Calculated properties

Si (Fd-3m, #227), rhodium replacing silicon at the Frank partial dislocation bordering an inserted extra plane, Burgers vector 1/3⟨111⟩, line along ⟨110⟩, fault plane (111), core structure: 5/7 ring, with every atom fourfold, one defect per 15.4 Å of line by r2SCAN → distance from Rh to its nearest atom (in the bulk, charge +1) 2.33 Å, Löwdin charge of Rh (in the bulk, charge +1) 0.17 e